Calculated properties

(010)-oriented BaPd2Al5 surface (Immm), d_slab = 14.6 Å | HSE06 | work function φ 3.33 eV
(0001)-oriented MoPt3Ni3 surface (P63/m), d_slab = 8.6 Å | vdW-DF2 | work function φ 5.60 eV
(11-20)-oriented MgZnIn surface (P-6m2), d_slab = 11.6 Å | r2SCAN+SOC | work function φ 4.17 eV
Sr2BiF2, (101)-oriented slab, thickness ≈ 8 Å, indices referred to the ordered cell, Cl substituted for the outermost F | HSE06 (remark: doubtful: this k-mesh is coarse for a metal) | work function φ 2.80 eV
(110)-oriented TiRuFeGe surface (F-43m), d_slab = 10.4 Å | r²SCAN (remark: doubtful: the cells may be in different spin or electronic states, so their differences needn't come from the stated change) | work function φ 4.32 eV
(001)-oriented Mg5Rh4Ga2 surface (P-1), d_slab = 14.9 Å | LDA | work function φ 4.24 eV
(001)-oriented Fe6AlSi5 surface (Immm), d_slab = 17.5 Å | LDA | work function φ 5.08 eV
(11-20)-oriented ordered InP0.8As0.2 surface (R-3m), d_slab = 5.8 Å | r²SCAN | work function φ 4.76 eV
NiAuIn4 (P4/mmm), (101) surface, 7.3 Å film | r2SCAN+rVV10 | work function φ 4.27 eV
(100)-oriented La3As2S surface (Immm), d_slab = 8.5 Å | r2SCAN+SOC | work function φ 2.76 eV
(10-10)-oriented ScNi3Ga2 surface (P63/mmc), d_slab = 10.5 Å | PBEsol | work function φ 4.55 eV
TiSnSSe3 (Pm), 2D sheet, 2-layer | r²SCAN | work function φ 6.03 eV
Y3ZnN (Cmcm), (100) surface, 3.5 Å film | PBEsol | work function φ 2.84 eV
HgI2, neutral V_I (site 1 of 3) in a sheet, supercell of 24 atoms | SG4 (remark: doubtful) | work function φ 4.25 eV
(100)-oriented Cu5Zn2Al surface (I4/mmm), d_slab = 9.3 Å | PBEsol | work function φ 4.61 eV
(010)-oriented YScMn2CSi2 surface (Cm), d_slab = 9.2 Å | r2SCAN+rVV10 | work function φ 3.97 eV
YPdNiIn, (110)-oriented slab, ~9 Å thick, outermost In replaced by Tl | HISS+SOC | work function φ 3.46 eV
Ca3Al2Ge4 (C2/m), (010) surface, 4.1 Å film | PBEsol | work function φ 3.64 eV
(010)-oriented Ti6RuCu5 surface (Cmm2), d_slab = 6.5 Å | r2SCAN+rVV10 | work function φ 4.32 eV
TaNb2 (I4/mmm), (001) surface, 19.7 Å film | LDA | work function φ 3.92 eV
(001)-oriented Y5Bi4S surface (I4/m), d_slab = 9.2 Å | r2SCAN+SOC | work function φ 3.39 eV
(10-10)-oriented V2W surface (P63/mmc), d_slab = 12.7 Å | HSE12 | work function φ 4.54 eV
(001)-oriented NiSbS surface (P213), d_slab = 5.9 Å | PBEsol | work function φ 4.60 eV
VSnSSe3 (Pm), 2D sheet, 2-layer | LDA (remark: doubtful) | work function φ 5.66 eV